Simulation summary

| crystal | space group | theory | remark | result |
|---|---|---|---|---|
| Sr₃Pd₂Al₉ | Immm, No. 71 | DFT-r2SCAN | - | ratio of absorption cross-section to particle volume for a small sphere suspended in water at wavelengths of 400 to 700 nm 17 μm²/μm³; ratio of absorption cross-section to particle volume for a small sphere suspended in water at wavelengths of 700 to 1350 nm 5.0 μm²/μm³ |
| Ba₂YSe₃ | P3̄m1, No. 164 | r2SCAN+rVV10 | metallic, and in good metals electrons carry most of the heat | ratio of bulk to shear moduli (K/G) 1.74; longitudinal wave velocity 4.19 km s⁻¹; transverse speed of sound 2.39 km s⁻¹; Debye sound velocity v_D 2.65 km s⁻¹; θ_D 252 K; κ_ph,min 0.51 W m⁻¹ K⁻¹ |
| TiNb3C4 | Cmmm | DFT-r2SCAN | - | average interband contribution to Im(ε) in the 800–2500 nm range 11 |
| PdPtCuAu | P4mm | DFT-r2SCAN | - | 5d orbital population per Au atom (occupied states) 9.7; gold 5d band centre (filled states only, Fermi level at zero) -4.40 eV |
| RbCeVO₅ | C2/c, No. 15 | DFT-r2SCAN | - | average QTAIM charge of Rb 0.87 e; average QTAIM charge of Ce 2.43 e; average QTAIM charge of V 2.27 e; average QTAIM charge of O -1.11 e |
| Pd₂PtGa | P4/mmm, No. 123 | DFT-r2SCAN | - | total DOS at the Fermi energy calculated with SOC 0.80 per eV per atom |
| IrPtGa₄ | I4₁/amd, No. 141 | DFT-r2SCAN | - | total DOS at the Fermi energy calculated with SOC 0.45 per eV per atom |
| Na₃FePd₂O₆ | P1̄, No. 2 | DFT-HSE06 | - | magnitude of the largest Fe magnetic moment within atomic spheres 4.03 Bohr magnetons; magnitude of the largest Pd magnetic moment within atomic spheres 0.56 Bohr magnetons; magnitude of the largest O magnetic moment within atomic spheres 0.27 Bohr magnetons |
| Ag₂GaGeSe₄ | I4̄, No. 82 | r2SCAN+rVV10 | - | imaginary part of the dielectric constant due to interband transitions at 0.5 eV 0.00; imaginary part of the dielectric constant due to interband transitions at 0.75 eV 0.00; imaginary part of the dielectric constant due to interband transitions at 1 eV 0.01; imaginary part of the dielectric constant due to interband transitions at 1.25 eV 1.9; imaginary part of the dielectric constant due to interband transitions at 1.5 eV 8.1; imaginary part of the dielectric constant due to interband transitions at 2 eV 2.7 |
| Y5AsTe4 | I4/mmm | r2SCAN+rVV10 | - | real dielectric function ε_1(633 nm) 2.4; imaginary part of the dielectric constant at a wavelength of 633 nm 5.8 |
| LaPd₂Sb | R3̄m, No. 166 | DFT-r2SCAN | - | NN Pd–Sb separation 2.75 Å; NN La–Pd separation 3.01 Å |
| BaSrCrSnO6 | F-43m | r2SCAN+U | - | Cr local moment 1.73 Bohr magnetons |
| Ba₂Ti₇O₁₆ | R3̄, No. 148 | DFT-HSE06 | - | calculated band gap 4.01 eV |
| Y5Rh2Bi | I4/mcm | DFT-r2SCAN | - | Y 4d partial density of states at the Fermi level per eV per Y atom 0.89; Rh 4d partial density of states at the Fermi level per eV per Rh atom 0.31; Bi 6s partial density of states at the Fermi level per eV per Bi atom 0.012; Bi 6p partial density of states at the Fermi level per eV per Bi atom 0.20 |
| Sr₈In₂Al | Immm, No. 71 | DFT-r2SCAN | - | formation energy -0.22 eV atom⁻¹ |
| BaZn₂Bi₂ | Pnma, No. 62 | r2SCAN+rVV10 | - | volume per atom 29.1 Å³/atom |